DFT results

low-density non-crystalline InGaZnO4 (mass density 4.75 g/cm³), O atom (bonded to 1 In, 1 Ga and 1 Zn; 3.59 Å from the defect) at an O vacancy (charge +2; the missing O was bonded to 2 In and 1 Zn; nearest metals Zn at 2.4 Å, Zn at 2.8 Å, In at 2.9 Å, Ga at 3.9 Å and Zn at 4.0 Å)
functional: r2SCAN
remark: such values missed their lab check; a learned potential made the glass; includes a lasting rearrangement of the glass
¹⁷O NMR quadrupolar coupling parameter C_Q: 6.14 MHz
quadrupole asymmetry parameter η: 0.50